## low-density amorphous InGaZnO4 (4.75 g/cm³), O atom (bonded to 1 Ga and 2 Zn at 1.81 to 1.91 Å), melt-quench model no. 1, without defects
HSE06 on r2SCAN geometries results
remark: such values missed their lab check; a learned potential made the glass
oxygen-17 quadrupolar coupling C_Q: 5.74 MHz